DFT results

## monoclinic zirconia [P21/c], (Si_Zr + N_O) complex, charge 0, spin 1/2, on the O site with 4 Zr at a mean 2.21 Å, about C1 symmetry, nucleus: Zr with 6 O at 2.00 to 2.27 Å and 1 N at 2.86 Å, 2.86 Å from the atom with the most spin
r²SCAN on HSE06 geometries results
remark: this charge is never the stable one; the isotropic part lacks core polarization; in a test radical the isotropic part was over 25% off the all-electron value
anisotropic component (A∥ − A_iso)/2 of the ⁹¹Zr hyperfine tensor: -1.31 MHz